r²SCAN+U run on rubidium lithium oxide (RbLiO) [Pnma] finished: ⁷Li QCC = 0.531 MHz